DFT results

[r2SCAN+rVV10//rev-vdW-DF2] the reaction CHNH* → HCN* + H* on Si/Ti-terminated Ti5Si3(0001) (remark: not checked against measurements; run without spin, with rev-vdW-DF2's change with spin added; the program warned about an electronic state): ΔE of reaction with adsorbates at infinite separation = -1.82 eV
[r2SCAN+rVV10] ZB AlN containing 16.7% boron (cation basis), cell and ions relaxed to zero stress, single Al₄₀B₈N₄₈ SQS cell: cell volume normalised by the number of cation sites = 19.14 Å³
[HSE06] diamond cubic elemental silicon [No. 227], zinc on a lattice site (Zn_Si), most stable geometry for each charge state: (-1/-2) charge transition level above the VBM at -1.5% hydrostatic volume change = 0.645 eV, (-1/-2) charge transition level above the VBM at +1.5% hydrostatic volume change = 0.655 eV, (-1/-2) transition level above the valence band maximum under -2% biaxial (001) in-plane strain, for the lowest-energy orientation = 0.626 eV, (-1/-2) transition level above the valence band maximum under +2% biaxial (001) in-plane strain, for the lowest-energy orientation = 0.563 eV, defect level E(-1/-2) − Ev in the most stable orientation, uniaxially stressed along [110] to -1% strain = 0.626 eV, defect level E(-1/-2) − Ev in the most stable orientation, uniaxially stressed along [110] to +1% strain = 0.638 eV
[PBE0-D3(BJ)] the gas-phase reaction AsH2(OiPr) → AsH3 + Me2CO: transition-state imaginary wavenumber (magnitude) = 1092 cm⁻¹, dTS(C-H), breaking bond = 1.320 Å, dTS(As-O), breaking bond = 2.137 Å, length of the incipient As-H bond at the first-order saddle point = 1.730 Å
[scalar-relativistic ωB97M-V] Ne + Te system (two neutral atoms in free space), lowest-energy electronic solution found, vs. two non-interacting atoms (remark: not checked against measurements): interatomic potential energy U(r) at r = 0.5 Å = 1013.7 eV, interatomic potential energy U(r) at r = 0.6 Å = 580.9 eV, interatomic potential energy U(r) at r = 0.7 Å = 357.7 eV, interatomic potential energy U(r) at r = 0.8 Å = 228.5 eV, interatomic potential energy U(r) at r = 0.9 Å = 143.7 eV, interatomic potential energy U(r) at r = 1 Å = 89.22 eV
[r2SCAN] zinc-blende GaAs [F-43m], vacancy of As next to interstitial H, in its lowest form at each charge: (2+/0) level relative to the valence band maximum = 0.33 eV, pressure dependence of the (+2/0) level above EV, d(ET − EV)/dP = -68 meV/GPa, shift per unit pressure of the (+2/0) trap depth measured from the conduction band edge, EC − ET = 179 meV/GPa
[scalar-relativistic r2SCAN] an isolated pair of neutral Nb and La atoms, lowest electronic state found, the interaction energy over the bare nuclei's repulsion (remark: not checked against measurements): screening function φ(0.35 Å) = 0.0905, screening function φ(0.4 Å) = 0.0711, screening function φ(0.45 Å) = 0.0575, screening function φ(0.5 Å) = 0.0473, screening function φ(0.6 Å) = 0.0323, screening function φ(0.7 Å) = 0.0217
[r2SCAN+rVV10] O-deficient t-ZrO₂ (P42/nmc) with 1.56% of O sites vacant and uncompensated, Zr₃₂O₆₃ supercell in its lowest-energy orientation, clamped to the +2% biaxially strained (001) plane of the polar phase (remark: the tetragonal cell is distorted, and is tetragonal only on average): effective coordination number of zirconium = 6.4, average first-shell bond length of Zr = 2.133 Å, effective coordination number of oxygen = 3.3, average first-shell bond length of O = 2.136 Å
[RPBE on rescaled rev-vdW-DF2 geometries] one Ir atom filling a single Al vacancy 4.2 Å beneath the Al/Ni-terminated (110) facet of NiAl (remark: the same calculation in rev-vdW-DF2 missed its lab check on pure metals): substitutional energy of Ir at the Al site (μ_Ir and μ_Al from the pure solids) = 1.30 eV
[PBE0-D3(BJ)] gas-phase reaction AlH2(Me-amd) → AlH + HMe-amd, HMe-amd: N,N'-dimethylacetamidine, Me-amd: N,N'-dimethylacetamidinate (remark: not checked against measurements): ΔHr(T = 298 K) = 310.4 kJ mol⁻¹, ΔS_rxn (298 K, 1 bar) = 144 J/(mol K)
[HSE06] H interstitial in amorphous In-Ga-Zn-O (In:Ga:Zn = 3:2:1), independent structural model 4 with 174 atoms (remark: a learned potential made the glass; not checked against measurements; the RPA puts such levels lower in energy): (+1/-1) CTL below the CBM (minimum-energy site for each charge, hydridic H only at -1) = -1.06 eV, EC − ε(+1/-1) with each charge state at its lowest-energy site = -0.76 eV
[a collision-limit estimate on CCSD(T)//PBE0-D3(BJ) with Lindemann falloff] gas-phase reaction SiCl2(CH3)2 → SiCl2(CH2)(CH3) + H (remark: not checked against measurements): decadic logarithm of the maximum rate coefficient in s⁻¹ at 300 °C in 100 Pa of N₂ = -21.2
[r2SCAN-D4//ωB97X-D3(BJ)] gas-phase electron-impact dissociative ionization Pt(PF₃)₄ + e⁻ → PF₃⁺ + Pt(PF₃)₃ + 2e⁻ (remark: not checked against measurements): thermodynamic threshold energy at 0 K = 12.43 eV
[HSE06] h-boron nitride [No. 194], titanium atom occupying a boron lattice site (Ti_B) (remark: this method missed its lab check on levels): emission FWHM at 300 K for hole capture in charge state 0 = 0.62 eV
[ωB97M-V/SMD//B3LYP-D4 with no outer waters] Al(C₄H₅O₆)(H₂O)₄²⁺ (aq), octahedral, singlet, ligand bound by 1 alcohol OH and 1 carboxyl O, protonated at alcohol O, carboxyl O and coordinated alcohol O; ligand, in any protonation state: L-tartrate: IAO partial charge of Al = 1.53 e, intrinsic atomic orbital charge on the L-tartrate ligand = -0.38 e, ⟨q_IAO⟩ of the H₂O ligands = 0.21 e, highest IAO charge on any H atom = 0.462 e
[PBEsol] polar orthorhombic (Pca21) Hf₀.₅Zr₀.₅O₂ with C on 3.12% of the cation sites, at zero stress, single quasirandom Zr₁₆Hf₁₅CO₆₄ supercell without domain walls, tensor axes: 1 long axis, 3 along P (P = 0 in fluorite) (remark: not checked against measurements): elastic stiffness C11 = 357 GPa, elastic stiffness C22 = 365 GPa, elastic stiffness C33 = 368 GPa, elastic stiffness C23 = 125 GPa, elastic stiffness C13 = 114 GPa, elastic stiffness C12 = 138 GPa
[CCSD(T)//ωB97X-D3(BJ)] reaction Lu(OH)₃(g) + e⁻ → Lu(OH)₂⁻(g) + OH(g) (remark: not checked against measurements): thermodynamic threshold energy at 0 K = 4.12 eV
[DD-RSH-CAM] tritantalum pentanitride [No. 63], carbon in an interstitial position (Cᵢ): d_min(C–N), q = +4 = 1.35 Å, d_min(C–N), q = +2 = 1.34 Å, d_min(C–N), q = -2 = 1.50 Å
[r2SCAN+rVV10] wurtzite Zn0.67Mg0.33O with uncompensated vacancies on 2.08% of the O sites, stress-free, one quasi-random Zn32Mg16O47 cell: cell volume normalised by the number of cation sites = 23.21 Å³, c/a = 1.592, ⟨u⟩ = 0.3830
[transition-state theory on r2SCAN+rVV10 with PBEsol's prefactor] single ruthenium adatom on Ta(110) whose surface layer is a quarter Cr (remark: not checked against measurements; the program warned about an electronic state; the added element's arrangement is assumed): per-path rate constant for hopping in the lowest-barrier direction at 25 °C = 2.8e-05 s⁻¹, per-path rate constant for hopping in the lowest-barrier direction at 100 °C = 0.067 s⁻¹, per-path rate constant for hopping in the lowest-barrier direction at 250 °C = 490 s⁻¹, per-path rate constant for hopping in the lowest-barrier direction at 400 °C = 67000 s⁻¹
[PBEsol] Ru_ad on Al/Ru-terminated Ru₂Al₃(112) (Os₂Al₃ prototype), ideal surface with the energetically preferred termination (remark: the same calculation in r2SCAN missed its lab check on pure metals' adatoms; this ideal face wouldn't be stable in equilibrium; uses lower magnetic states in which it wasn't relaxed): energy barrier to migration parallel to [1̄10] = 1.41 eV, ΔEf + ΔEm for diffusive transport along [1̄10], stoichiometric crystal at 300 °C = 2.57 eV
[ωB97M-V//ωB97X-D3(BJ)] pre-reaction complex of the gas-phase ligand exchange NbF₅ + Al(CH₃)₂Cl → NbClF₄ + Al(CH₃)₂F, singlet state (remark: not checked against measurements): enthalpy minus the summed enthalpies of the isolated reactants, all at 298 K = -89.1 kJ mol⁻¹
[PBE0-D3(BJ)/SMD//B3LYP-D4] aqueous Si-Ge scission with OH⁻ as the etching species (SiF₃-GeH₃ cluster for SiGe), microsolvated by 3 extra waters, 1 mol/L etchant, associative route (remark: this method missed its lab check; the change with temperature is unreliable; ωB97M-V's barriers for Ge and SiGe are far above those from measured etch rates): log10(k_Eyring/s⁻¹) per bond at 80 °C with 1 mol/L etchant = 4.8
[RPBE] Li₂MgIn [No. 225] (remark: not checked against measurements): square of the Drude plasma energy, (ħω_p)² = 42.4 eV²
[HSE06 on r2SCAN geometries] amorphous In-Ga-Zn-O (In:Ga:Zn = 1:3:6), O atom (bonded to 1 In, 1 Ga and 1 Zn at 1.82 to 2.16 Å), melt-quench model no. 1, without defects (remark: such values missed their lab check; a learned potential made the glass): ¹⁷O quadrupole coupling C_Q (eQV_zz/h) = 4.40 MHz
[r2SCAN ΔSCF on r2SCAN+rVV10 geometries] 0.5 ML O(3-fold hollow)/Mo(110)-(2×1), C atom (bonded to 3 H and N; one of 4 alike) of intact adsorbed SiMe2(NMe2)2, adsorption density 0.89 nm⁻² (remark: its lab check passed, but had no case like this): Fermi-referenced C 1s XPS binding energy calibrated to a single measured peak = 285.33 eV
[r2SCAN+rVV10] AlN (101̄0) face with all top aluminum sites singly occupied by NH₂ and all top nitrogen sites singly occupied by hydrogen, Al atom (in AlCl2; bonded to 2 Cl, and to 2 N of the surface) of the adsorbed product of the step N-H* + AlCl3 → N-AlCl2* + HCl, adsorption density 1.08 nm⁻² (remark: the product may have lower forms): Al-Cl bond distance = 2.16 Å, shortest Al–N bond length to the surface = 1.88 Å, largest Al(adsorbate)–N(surface) bond distance = 1.90 Å, vertical position with respect to the top non-H surface atom prior to adsorption = 0.1 Å
[r2SCAN] amorphous In-Ga-Zn oxide (In:Ga:Zn = 3:1:2), O atom (bonded to 2 In and 1 Ga; 2.76 Å from the defect) at interstitial H (charge -1; as H on metal; nearest metals Zn at 1.7 Å, Zn at 1.7 Å, In at 3.0 Å, In at 3.2 Å and Ga at 3.3 Å) (remark: not checked against measurements; a learned potential made the glass; the structure isn't a minimum in HSE06; usually not the lowest form at this charge; includes a lasting rearrangement of the glass; without the cell's charged background, about 0.2 eV higher per unit of positive charge; with the core hole its sign may differ): initial-state oxygen 1s core-electron binding energy minus its mean value in the film without defects = -0.03 eV, O 1s BE shift (initial state only, same atom, defective minus pristine) = -0.11 eV
[r2SCAN+rVV10] antipolar orthorhombic (Pbca) HfO2 with Si on 12.5% of the cation sites, with the dopants filling adjacent cation planes in turn, normal to the polar phase's a axis, supercell of Hf₂₈Si₄O₆₄, σij = 0 for all components: cell volume normalised by the number of cation sites = 32.13 Å³
[r2SCAN] indium metal [No. 139], body-centred tetragonal structure, in tension along [100], other stresses relaxed (remark: in r2SCAN the structure is unstable, or nearly so, even before it's strained): separation of the neighboring indium atoms pulled apart most under tensile loading to 0% strain = 3.227 Å, separation of the neighboring indium atoms pulled apart most under tensile loading to 1% strain = 3.259 Å, separation of the neighboring indium atoms pulled apart most under tensile loading to 1.75% strain = 3.284 Å, separation of the neighboring indium atoms pulled apart most under tensile loading to 2.1% strain = 3.296 Å, separation of the neighboring indium atoms pulled apart most under tensile loading to 2.5% strain = 3.308 Å
[CCSD(T)//ωB97X-D3(BJ)] exchange reaction NbF₅(g) + TiCl₄(g) → NbClF₄(g) + TiCl₃F(g) (remark: not checked against measurements): ΔHr(T = 298 K) = 11.1 kJ mol⁻¹
[B2GP-PLYP-D3(BJ)//ωB97X-D3(BJ)] the gas-phase dissociative ionization e⁻ + Hf(iPr)Cl3 → HfCl3⁺ + iPr + 2 e⁻ (remark: not checked against measurements): thermodynamic threshold energy at 0 K = 10.83 eV